Calculations on the germanium-gallium pair (Ge_Zr–Ga_Zr) in monoclinic zirconia (charge -1, atom: Ga with 5 O at 1.92 to 2.07 Å, part of the defect) with HSE06 ΔSCF on r2SCAN geometries (remark: such values missed their lab check, which had only other elements) yield a core-level Ga 2p binding-energy shift (relative to Ga on Zr's site at charge -1) of 0.01 eV.
Calculations on Al on La's site next to a vacancy of O in hexagonal La2O3 (space group P-3m1) (charge +2, at a 6-fold site of O, 4-fold site of O and a 4-fold site of O, C1 symmetry, atom: the defect's Al, with 4 O as neighbours) with r²SCAN yield an on-site force constant (stiffest axis, with all other atoms held) of 24.9 eV/Å², an on-site force constant (middle axis, with all other atoms held) of 22.6 eV/Å² and an on-site force constant (softest axis, with all other atoms held) of 19.5 eV/Å².
With rev-vdW-DF2, we obtain for Ti_Ta in ε-TaN(10-11) (N termination, site depth 3.7 Å) (remark: this method missed its lab check on pure metals) a substitution energy (Ti taken from solid Ti, Ta returned to solid Ta) of -1.03 eV.
With harmonic transition-state theory on r2SCAN+rVV10//rev-vdW-DF2, we obtain for the reaction CH3CH(CH3)OH* → CH3C(CH3)OH* + H* on Ru(0001) precovered with 0.6 cymene per nm² (1.59 nm² cell, cymene: p-cymene) (remark: the same calculation in rev-vdW-DF2 missed its lab check on clean surfaces' barriers; any barrier to entering the layer is left out; may be too fast, as any rise to the separated fragments isn't counted) a log10 of the reaction probability per collision from the gas (300 °C, if the layer doesn't block it) of -1.8.